Simulation summary

| crystal | symmetry | system | functional | remark | result | measured |
|---|---|---|---|---|---|---|
| K2NiBr5 | I4mm | - | DFT-r2SCAN | - | largest local spin magnetic moment μ_spin 0.926 μ_B | - |
| Au3AgSn3 | R-3 | - | DFT-PBEsol | - | mean atomic volume 22.9 Å³ per atom | - |
| CuGeO3 (copper metagermanate) | P21/c, monoclinic | - | DFT-r2SCAN | doubtful: two programs disagree under PBEsol | magnetization M 0.20 μB per atom | - |
| UFe8Al4 | C2/m | Sn substituting for Al, 1 in 8 | DFT-PBEsol | doubtful | mean density of states in a window of roughly ±0.4 eV centred on EF 1.119 states/eV per atom; DOS spin polarization near EF -24.15 %; M_tot per cell 22.73 μ_B; largest local spin magnetic moment μ_spin 1.788 μ_B | - |
| PtY2N2 | I4/mmm, tetragonal | neutral interstitial Pt, 25-atom cell | BEEF-vdW | - | mean density of states in a window of roughly ±0.4 eV centred on EF 0.143 states/eV per atom | - |
| InRuMg2 | P63/mmc, hexagonal | - | PBEsol+DMFT | - | calculated band-gap energy 0.00 eV | - |
| Cu2Y2Sr2SeSTe4 | Amm2, orthorhombic | - | DFT-HSE06 | doubtful: it includes the strain energy of another functional's geometry | enthalpy of mixing ΔH_mix from the Cmcm end members SrYCuSeTe2 and SrYCuSTe2 0.298 meV atom⁻¹ | - |
| 1T-hafnium(IV) selenide | - | Ni on the Hf site, 1 in 18 | DFT-HSE06 | - | calculated largest eigenvalue gap in the neighborhood of the Fermi level 0.790 eV; calculated E_gap (HOMO-LUMO) 0.790 eV | undoped HfSe2 (CdI2 type, P-3m1): band gap 1.13 eV (indirect, optical absorption) |
| NiTi2As | P-1, triclinic | P on the As site, 1 in 8 | DFT-PBEsol | doubtful: it relaxed to a cell whose proportions differ from the given one's by over 8% | mean density of states in a window of roughly ±0.4 eV centred on EF 0.854 states/eV per atom | - |
| Au3Hf2 | P4/nmm, tetragonal | (100) face, 5.3 Å film | r2SCAN+SOC | doubtful: it includes the strain energy of another functional's geometry | γ_surf 2.08 J/m2 | - |
| ScY2N3 | Cmc21, orthorhombic | neutral Y vacancy, 36-atom cell | DFT (LDA) | - | calculated largest eigenvalue gap in the neighborhood of the Fermi level 1.159 eV; calculated E_gap (HOMO-LUMO) 0.000 eV | - |
| Ni2CoV3Si3 | P3m1, trigonal | neutral Si-on-Ni antisite defect (next to 1 Si and 7 V), 36-atom cell, from the pure elements | mBEEF | doubtful: it includes the strain energy of another functional's geometry | defect formation energy -0.85 eV | - |